crystal; space group; method; result
Ca3Rh2H9; P-3m1; r²SCAN; "electrical resistivity due to phonon scattering at room temperature in the direction of highest conductivity, calculated with r²SCAN 51.86 μΩ cm; maximum-to-minimum directional resistivity ratio from the r²SCAN functional 1.7; phonon-limited resistivity at 77 K from the Ziman formula (r2SCAN) 6.08 μΩ cm; r2SCAN phonon-limited TCR at room temperature 0.563 % per K; τ_Drude (300 K, r2SCAN) 10.7 fs; r2SCAN plasma frequency 2.75 eV"
ThRhSn; No. 189; r²SCAN; "electrical resistivity due to phonon scattering at room temperature in the direction of highest conductivity, calculated with r²SCAN 26.46 μΩ cm; maximum-to-minimum directional resistivity ratio from the r²SCAN functional 2.73; phonon-limited resistivity at 77 K from the Ziman formula (r2SCAN) 9.62 μΩ cm; r2SCAN phonon-limited TCR at room temperature 0.34 % per K; τ_Drude (300 K, r2SCAN) 23.4 fs; r2SCAN plasma frequency 2.14 eV"
LiNi2Al; No. 225; r²SCAN; "electrical resistivity due to phonon scattering at room temperature in the direction of highest conductivity, calculated with r²SCAN 6.37 μΩ cm; maximum-to-minimum directional resistivity ratio from the r²SCAN functional 1; phonon-limited resistivity at 77 K from the Ziman formula (r2SCAN) 0.81 μΩ cm; r2SCAN phonon-limited TCR at room temperature 0.39 % per K; τ_Drude (300 K, r2SCAN) 20.5 fs; r2SCAN plasma frequency 6.12 eV"
La2CCl; No. 166; r²SCAN; "electrical resistivity due to phonon scattering at room temperature in the direction of highest conductivity, calculated with r²SCAN 34.44 μΩ cm; maximum-to-minimum directional resistivity ratio from the r²SCAN functional 5; phonon-limited resistivity at 77 K from the Ziman formula (r2SCAN) 6.86 μΩ cm; r2SCAN phonon-limited TCR at room temperature 0.38 % per K; τ_Drude (300 K, r2SCAN) 8.4 fs; r2SCAN plasma frequency 3.51 eV"
Y2PI2; No. 164; r²SCAN; "electrical resistivity due to phonon scattering at room temperature in the direction of highest conductivity, calculated with r²SCAN 24.79 μΩ cm; maximum-to-minimum directional resistivity ratio from the r²SCAN functional 53.49; phonon-limited resistivity at 77 K from the Ziman formula (r2SCAN) 5.81 μΩ cm; r2SCAN phonon-limited TCR at room temperature 0.365 % per K; τ_Drude (300 K, r2SCAN) 14.5 fs; r2SCAN plasma frequency 3.02 eV"
CaRu2As2; I4/mmm; r²SCAN; electrical resistivity due to phonon scattering at room temperature in the direction of highest conductivity, calculated with r²SCAN 15.91 μΩ cm
CsCl-type thorium monotelluride; -; r²SCAN; "electrical resistivity due to phonon scattering at room temperature in the direction of highest conductivity, calculated with r²SCAN 8.54 μΩ cm; maximum-to-minimum directional resistivity ratio from the r²SCAN functional 1; phonon-limited resistivity at 77 K from the Ziman formula (r2SCAN) 1.68 μΩ cm; r2SCAN phonon-limited TCR at room temperature 0.346 % per K; τ_Drude (300 K, r2SCAN) 30.9 fs; r2SCAN plasma frequency 4.31 eV"
shandite-type Ni3In2S2; -; r²SCAN; electrical resistivity due to phonon scattering at room temperature in the direction of highest conductivity, calculated with r²SCAN 20.55 μΩ cm
tetragonal PdBi2; -; r²SCAN; "electrical resistivity due to phonon scattering at room temperature in the direction of highest conductivity, calculated with r²SCAN 37.72 μΩ cm; maximum-to-minimum directional resistivity ratio from the r²SCAN functional 1.23; phonon-limited resistivity at 77 K from the Ziman formula (r2SCAN) 9.73 μΩ cm; r2SCAN phonon-limited TCR at room temperature 0.34 % per K; Drude relaxation time at room temperature 3.1 fs; r2SCAN plasma frequency 6.27 eV"
InTaS2; No. 187; r²SCAN; "electrical resistivity due to phonon scattering at room temperature in the direction of highest conductivity, calculated with r²SCAN 39.86 μΩ cm; maximum-to-minimum directional resistivity ratio from the r²SCAN functional 1.38; phonon-limited resistivity at 77 K from the Ziman formula (r2SCAN) 8.58 μΩ cm; r2SCAN phonon-limited TCR at room temperature 0.36 % per K; τ_Drude (300 K, r2SCAN) 7.8 fs; r2SCAN plasma frequency 3.78 eV"
LaCoSiH; No. 129; r²SCAN; "electrical resistivity due to phonon scattering at room temperature in the direction of highest conductivity, calculated with r²SCAN 34.31 μΩ cm; maximum-to-minimum directional resistivity ratio from the r²SCAN functional 1.4; phonon-limited resistivity at 77 K from the Ziman formula (r2SCAN) 5.35 μΩ cm; phonon-limited temperature coefficient of resistivity α (300 K) 0.40 % per K; τ_Drude (300 K, r2SCAN) 11.7 fs; r2SCAN plasma frequency 3.32 eV"
ZrNiAl5; No. 123; r²SCAN; "electrical resistivity due to phonon scattering at room temperature in the direction of highest conductivity, calculated with r²SCAN 14.68 μΩ cm; maximum-to-minimum directional resistivity ratio from the r²SCAN functional 2.18; phonon-limited resistivity at 77 K from the Ziman formula (r2SCAN) 2.01 μΩ cm; r2SCAN phonon-limited TCR at room temperature 0.38 % per K; τ_Drude (300 K, r2SCAN) 11.9 fs; r2SCAN plasma frequency 4.80 eV"